First-principles data

Compound, Symmetry, System, Theory, Remark, Result
8H-CSi, "P63mc, hexagonal", "Pd atom occupying a Si lattice site (site 1 of 4), 12.5% Pd substitution", B3PW91, -, calculated gap between filled and empty levels 0.000 eV
K2MnGeF6, R-3, "Ag substituting for Ge, 1 in 4", HSE06, doubtful: the cell's symmetry or starting geometry may have kept it from a lower structure, calculated gap between filled and empty levels 0.000 eV
Br6Mn2Pb, -, "Te atom occupying a Br lattice site (next to 3 Mn) in a sheet, 1 out of 18", PBEsol, doubtful, calculated gap between filled and empty levels 0.000 eV
Ac2MnNiO6, "C2/m, monoclinic", "Pb atom occupying a Mn lattice site, 1 out of 4", vdW-DF2, -, calculated gap between filled and empty levels 0.199 eV
Hg2STe2Zn, "Cm, monoclinic", -, r2SCAN, -, calculated gap between filled and empty levels 0.000 eV
Si2Sn, "P2/m, monoclinic", "neutral interstitial Sn, 24 atoms per supercell", r2SCAN, -, calculated gap between filled and empty levels 0.000 eV
Re2S3Te, "P-1, triclinic", "I atom occupying a S lattice site (site 2 of 3), 1 out of 18", DD-RSH-CAM, -, calculated gap between filled and empty levels 0.761 eV; net spin moment of the cell 1 μB; largest spin moment on one atom 0.583 μB
B4CeFe4, "P42/n, tetragonal", -, r2SCAN+rVV10, -, calculated gap between filled and empty levels 0.152 eV
O8Sr3V2, "R-3m, rhombohedral", "Ce atom occupying a Sr lattice site (6-fold site), 1 out of 6", DD-r2SCANH, -, calculated gap between filled and empty levels 0.000 eV; net spin moment of the cell 2 μB; largest spin moment on one atom 0.999 μB
GaInO4Zn, "R3m, rhombohedral", "Be atom occupying a Ga lattice site, 1 out of 4", HSE06, -, calculated gap between filled and empty levels 1.661 eV; net spin moment of the cell 1 μB; largest spin moment on one atom 0.699 μB
monoclinic Ag2CO3, -, "Ni atom occupying a C lattice site, 1 out of 6", HSE06, -, calculated gap between filled and empty levels 0.187 eV; largest spin moment on one atom 1.993 μB
InSb, "P3m1, trigonal", "Te atom occupying a Sb lattice site, 1 out of 18", AM05, -, calculated gap between filled and empty levels 0.000 eV
Al6As3PSb2, "Pm, monoclinic", "neutral vacant Sb site (site 1 of 2), 24 atoms per supercell", r2SCAN, -, calculated gap between filled and empty levels 0.000 eV
2H-Te2W, -, "Se atom occupying a W lattice site, 5.56% Se substitution", HSE06, -, calculated gap between filled and empty levels 0.000 eV
Ta7NbN8, C2, -, SG4, -, calculated gap between filled and empty levels 0.000 eV
As3In6P2Sb, "C2, monoclinic", "Se atom occupying a P lattice site (site 1 of 2), 1 out of 6", r2SCAN, -, calculated gap between filled and empty levels 0.000 eV
AgCs4I3, "Cmmm, orthorhombic", "Zn atom occupying an Ag lattice site, 1 out of 4", DD-RSH-CAM, -, calculated gap between filled and empty levels 1.728 eV; net spin moment of the cell 1 μB; largest spin moment on one atom 0.082 μB
CuPN2, I-42d, "Ru substituting for Cu, 6.25% Ru", HSE06, -, calculated gap between filled and empty levels 1.401 eV; net spin moment of the cell 1 μB; largest spin moment on one atom 0.736 μB
O3PbSn, "C2/c, monoclinic", "neutral vacant Sn site (site 1 of 2), 40 atoms per supercell", r2SCAN+rVV10, -, calculated gap between filled and empty levels 0.990 eV
Hg3PbTe4, "P-43m, cubic", "Bi atom occupying a Pb lattice site, 1 out of 4", r2SCAN, -, calculated gap between filled and empty levels 0.000 eV
PSeY, "Cm, monoclinic", -, optB88-vdW, -, calculated gap between filled and empty levels 0.000 eV
Al2As4BIn, "R3m, rhombohedral", "neutral vacant B site, 32 atoms per supercell", r2SCAN, -, calculated gap between filled and empty levels 0.000 eV
AsPdY, "P31m, trigonal", -, HISS, -, calculated gap between filled and empty levels 0.127 eV
CuSc3, "Pnma, orthorhombic", "Li atom occupying a Cu lattice site, 1 out of 8", HSE06, -, calculated gap between filled and empty levels 0.000 eV
In2GaAlSb4, Pm, "neutral Sb vacancy (site 7 of 8), 32-atom cell", PBEsol, -, calculated gap between filled and empty levels 0.000 eV
SnGeSeTe, Cc, "In substituting for Sn, 1 in 8", r2SCAN, -, calculated gap between filled and empty levels 0.000 eV
Nb4O12V, "P1, triclinic", "neutral vacant O site (site 12 of 12), 34 atoms per supercell", HISS, -, calculated gap between filled and empty levels 2.299 eV; net spin moment of the cell 4 μB; largest spin moment on one atom 1.536 μB
Ag2HgS3SeSn, "Cm, monoclinic", "O atom occupying a S lattice site (site 1 of 2), 1 out of 12", r2SCAN, -, calculated gap between filled and empty levels 0.080 eV
delafossite CuGaO2, R-3m, "Pd substituting for Cu, 14.3% Pd", HSE06, -, calculated gap between filled and empty levels 0.927 eV; net spin moment of the cell 1 μB; largest spin moment on one atom 0.459 μB
Mo4SSe3Te4, "P1, triclinic", "neutral S-on-Mo antisite (next to 2 S, 2 Se and 2 Te), 24 atoms per supercell", HSE06, -, calculated gap between filled and empty levels 0.000 eV
AlGa3P2Sb2, "Pmm2, orthorhombic", "neutral vacant Sb site (next to 4 Ga), 32 atoms per supercell", r2SCAN, -, calculated gap between filled and empty levels 0.000 eV
Mo3SSe7W, "Pm, monoclinic", "neutral vacant Mo site (site 3 of 3), 24 atoms per supercell", HSE06, -, calculated gap between filled and empty levels 0.000 eV